DFT results

We ran PBE0-D3(BJ) on gaseous (CH3)2NNH2 and found that its shortest C-H distance is 1.090 Å, its longest C-H distance is 1.11 Å, its shortest C-N distance is 1.440 Å, its longest C-N distance is 1.45 Å, its N-N distance is 1.41 Å and its shortest N-H distance is 1.010 Å. We ran r2SCAN on Zr<sub>i</sub> migration in β-silicon nitride [P6<sub>3</sub>/m] (path: the lowest for long-range travel along one line, charge +2) (remark: the supercell may bias an open shell's anisotropy; not checked against measurements) and found that its slope of the migration barrier with tensile biaxial strain in the (001) plane is -46 meV/%, its slope of the migration barrier with tensile strain under uniaxial stress along [100] (minimum over orientations) is -69 meV/% and its slope of the migration barrier with tensile strain under uniaxial stress along [100] (maximum over orientations) is 26 meV/%. When RuO on the Al-terminated (100) surface of RuAl precovered with 20.5 O/nm² (in-plane cell area 1.07 nm²) is calculated with rev-vdW-DF2 (remark: this method missed its lab check on clean surfaces; the surface itself rearranges; the layer rearranges into a higher form than its reference, and a lower one may exist; the layer has a lower arrangement that the search missed; may include a further rebuilding of the surface), the formation energy (against Ru(s), H2O(g) and H2(g)) is 1.67 eV and the change in adsorption energy from the clean surface (positive if weaker) is 0.81 eV. We ran B2GP-PLYP-D3(BJ)//ωB97X-D3(BJ) on the reaction SiCl(NCO)(g) + e⁻ → SiCl⁺(g) + NCO(g) + 2e⁻ (remark: not checked against measurements) and found that its thermochemical threshold energy at 0 K is 12.09 eV. When dissociation of adsorbed C<sub>2</sub>H<sub>6</sub> into 2 adsorbed CH<sub>3</sub> on Ir(211) is calculated with r2SCAN+rVV10//rev-vdW-DF2 (remark: not checked against measurements), the reaction energy (each species adsorbed separately) is -1.01 eV. When the elementary step Ti(NH)F<sub>4</sub>* → TiF<sub>4</sub>* + NH* on TiN(100) with mixed N/Ti termination is calculated with r2SCAN+rVV10//rev-vdW-DF2 (remark: this method puts whole depositions too far uphill), the reaction energy (each species adsorbed separately) is 0.90 eV. We ran transition-state theory on r2SCAN+rVV10 on the reaction Si-CH3 + H2 → Si-H + CH4 of one molecule with one Si-CH3 bond in amorphous SiC:H dielectric whose H atomic fraction is 42% (represented by Si<sub>40</sub>C<sub>44</sub>H<sub>60</sub>) (at one 1.89 Å bond picked for a low transition state, with the attacked Si bonded to 3 C and 1 Si, and the leaving C to 3 H and 1 Si at angles of 107°, 107° and 119° to the bond) (remark: not checked against measurements; the glass is a bond-switching model; other bonds change too; no tunnelling or back reaction) and found that its log10 of the prefactor in s⁻¹ (including the zero-point term, 900 °C) is 12.5. We ran r2SCAN on interstitial N in TiSi2 [Fddd] (with a the shortest axis and c the longest) (remark: not checked against measurements) and found that its formation energy relative to that of N's most stable site (extreme Ti-rich limit, where a native defect costs no energy) is 0.00 eV, its formation energy relative to that of N's most stable site (extreme Si-rich limit, where a native defect costs no energy) is 0.16 eV and its formation energy relative to that of N's most stable site (chemical potentials midway between their two extremes) is 0.00 eV. When the gas-phase dissociative ionization e⁻ + Si(vinyl)F → SiF⁺ + C2H3 + 2 e⁻ is calculated with CCSD(T)//ωB97X-D3(BJ) (remark: not checked against measurements), the thermochemical threshold energy at 0 K is 11.02 eV. We ran HISS + transition-state theory with a kT/h prefactor on an interfacial Si dangling bond (O₂Si back-bonds) at the Si(110)/SiO<sub>2</sub> interface (1.4 Å into the amorphous SiO2 from interface 1, total charge +1, reaction: Si-H + H in a bond of the channel → bare Si + H2) (remark: one path at one site in one model; the same calculation in HSE06 missed its lab check) and found that its log10 of the zero-point-corrected forward rate per second (at 125 °C) is -6.2, its log10 of the zero-point-corrected forward rate per second (at 400 °C) is 1.9, its log10 of the zero-point-corrected reverse rate per second (at 125 °C) is -3.4 and its log10 of the zero-point-corrected reverse rate per second (at 400 °C) is 3.5. We ran harmonic transition-state theory on optB88-vdW//rev-vdW-DF2 on CH<sub>2</sub>CC* → CHCC* + H* on Mo(111) (remark: the same calculation in rev-vdW-DF2 missed its lab check on barriers) and found that its log10 of the forward rate constant in s⁻¹ (200 °C) is 6.1, its log10 of the forward rate constant in s⁻¹ (300 °C) is 7.4, its log10 of the forward rate constant in s⁻¹ (400 °C) is 8.2 and its log10 of the backward rate constant in s⁻¹ (300 °C, per site at unit coverages) is 6.0. We ran rev-vdW-DF2//r2SCAN+rVV10 on the reaction Hf* + CF3COOH(g) → Hf(CF3COO)* + H* (on O) at a top Hf atom (originally bonded to 5 O) on adsorbate-free amorphous HfO<sub>2</sub> (surface area of 1.19 nm² per cell) (remark: not checked against measurements; one patch of a glass that a learned potential made) and found that its reaction energy of the ligand's uptake is -2.60 eV.